{"formula": "(101) surface of α-cristobalite SiO2 with 4.9 Q³ silanols/nm²", "case": "band of the Si-O stretch of O bonded to Mg and Si (the higher in wavenumber of 2 such; one mode per cell) at the reacting site before the step Mg-O-H* + Hf(NMe2)4 → Mg-O-Hf(NMe2)3* + HNMe2 (earlier: MgCp2 binds at O-H and loses Cp as CpH, then H2O replaces the grafted group's Cp with OH, releasing CpH), 1.6 nm² cell", "xc": "DFT-PBEsol", "remark": "other bonds also changed, which the equation doesn't show", "average length of the stretching bonds [Å]": 1.582}
{"formula": "H/Si(110) (H-capped everywhere but the reacting site)", "case": "band of the symmetric Si-Cl stretch of Cl bonded to Si (mixed with the motion of the slab's own bonds; Si-Si stretch of Si bonded to three Cl and Si; the lower in wavenumber of 2 such; one mode per cell) at the reacting site after the step SiCl4(g) → SiCl3* + Cl* (at two bonded surface atoms (bare Si and bare Si)), 1.3 nm² cell", "xc": "DFT-PBEsol", "remark": "the product may have lower forms", "average length of the stretching bonds [Å]": 2.054}
{"formula": "β-Si3N4(0001) with surface densities of 6.0 nm⁻² for NH2 and 6.0 nm⁻² for NH", "case": "band of the antisymmetric N-H stretch of weakly hydrogen-bonded NH2 bonded to Hf and Si (the lower in wavenumber of 2 such; one mode per cell) at the reacting site before the step N-HfCl(NH2)2* + NH3 → N-Hf(NH2)3* + HCl (earlier: HfCl4 binds at N-H and loses Cl as HCl, then NH3 replaces the grafted group's Cl with NH2, releasing HCl (twice)), 1.5 nm² cell", "xc": "r²SCAN+rVV10", "average length of the stretching bonds [Å]": 1.015, "axial component of the bond's Cartesian interatomic force constant [eV/Å²]": 40.2, "hydrogen-bonding distance r(H···N) [Å]": 2.27}
{"formula": "hydroxylated monoclinic HfO2(001), with 7.6 bridging OH per nm²", "case": "band of the O-H stretch of hydrogen-bonded OH bonded to two Hf (the lower in wavenumber of 2 such; one mode per cell) at the reacting site before the step O-H* + O-HfCl3* → (O)2HfCl2* + HCl (earlier: HfCl4 binds at O-H and loses Cl as HCl; one surface proton had also moved), 1.1 nm² cell", "xc": "DFT-PBEsol", "average length of the stretching bonds [Å]": 1.025}